Calculated properties

We ran PBE on Mg substituting for Li in LiBC in P63/mmc (1 in 18) and found that its substitution energy is 1.2 eV.
We ran PBE on P substituting for S in a sheet of tungsten sulfide WS2 (biaxial ε_∥ = -2%, doping level 1 in 24) and found that its substitution energy is 1.9 eV.
We ran MACE-MPA-0 (machine-learned potential) on La substituting for Sr in strontium zirconium titanium oxide Sr2ZrTiO6 in I4/m, no. 87 (1 out of 6) and found that its substitution energy is -1.0 eV.
When a substitutional Ge atom in In in Fm-3m, no. 225 (1 out of 27) is calculated with PBE, the substitution energy is 0.4 eV.
When Se substituting for Br in In2BrI in Amm2 (1 in 6) is calculated with revPBE (remark: doubtful: it relaxed to a cell whose proportions differ from the given one's by over 8%), the substitution energy is 1.3 eV.
When Pb substituting for Mo in β-MoGe2 in I4/mmm (under +1% of biaxial strain in the (001) plane, 1 in 9) is calculated with optB88-vdW (remark: doubtful: it includes the strain energy of another functional's geometry), the substitution energy is 4.6 eV.
We ran MACE-MPA-0+D3(BJ) (machine-learned potential) on a substitutional Al atom in C in Ia-3, no. 206 (1 out of 32) and found that its substitution energy is 3.0 eV.
When As substituting for Te in wurtzite BeTe in P63mc (1 in 18) is calculated with PET-OMAD-S (machine-learned potential), the substitution energy is 0.8 eV.